At the r2SCAN+rVV10 level, HfNBr [Pmmn] (at 600 K) shows a median free path (heat carriers) of 7.0 nm, a median speed (heat carriers) of 2.5 km/s and a median lifetime (heat carriers) of 3.7 ps.